According to r²SCAN, the (1 0 0) face of hafnium indium boride (Hf₃InB) (Pm3̄m) (terminated by HfIn over Hf₂B) has a WF of 3.43 eV.
According to HSE, a vacant strontium site (VSr) in tausonite (TiSrO₃) (remark: The perfect crystal gains by a distortion that a defect or a carrier set off in the larger supercell, so it is probably unstable at 0 K, and these numbers are for the undistorted form) has a transition level ε(+2/+1) measured from the VBM of 0.55 eV, a transition level ε(+2/+1) measured down from the CBM of 2.79 eV, a transition level ε(+1/−2) measured from the VBM of 0.56 eV and a transition level ε(+1/−2) measured down from the CBM of 2.77 eV.